DFT results

We ran PET-OMat-S+D3(BJ) (machine-learned potential) on cesium rubidium sodium selenide (CsRbNa2Se2) (No. 99) and found that its formation enthalpy is -1.15 eV per atom. When cesium niobium bismuth oxide (Cs3Nb2BiO9) (No. 164) is calculated with PBEsol, the formation enthalpy is -1.94 eV per atom. When Al3BP4 (No. 160) is calculated with r²SCAN, the formation enthalpy is -0.47 eV per atom. When zirconium hafnium carbide (ZrHf2C2) (No. 71) is calculated with r2SCAN+D3(BJ), the formation enthalpy is -0.92 eV per atom.